Computed values

[r²SCAN] vacancy-compensated layered hexagonal Al0.75Sc0.25N (buckling fixed at zero, 18.8 cation% Zn, 6.25% of N sites vacant), fully relaxed, single Al27Sc12Zn9N45 SQS (remark: not checked against measurements): unit-cell parameter a = 3.444 angstrom, lattice parameter c = 4.289 angstrom